Computed values

PET-MAD-S 1.6 (machine-learned potential) predicts that antifluorite Li2S [Fm-3m] (-1.5% biaxial strain in the (110) plane) has an energy difference ΔE with respect to the unstrained lattice of 2.175 meV atom⁻¹ and a half-trace of the in-plane stress tensor (compression negative) of -1.562 GPa.